crystal & system & method & remark & average length of the stretching bonds [Å] & Cartesian IFC between the bonded atoms in the bond direction [eV/Å²] \\
\hline
α-cristobalite SiO2(101) with 4.9 single silanols per nm² & band of the C-C stretch of CH bonded to two C and Hf (the lower in wavenumber of 2 such; one mode per cell) at the reacting site after the step O-H* + Hf(MeCp)2Me(OMe) → O-Hf(MeCp)Me(OMe)* + MeCpH, 1.6 nm² cell & r²SCAN+rVV10 & the product may have lower forms & 1.418 & 28.1 \\